Computed values

## LaCe5CoSn2 intermetallic (No. 38)
GGA-PBEsol results
remark: doubtful: the cell and its end members may not have kept one structure
alloy formation enthalpy from the P-62m parent compounds La6CoSn2 and Ce6CoSn2: 16.48 meV atom⁻¹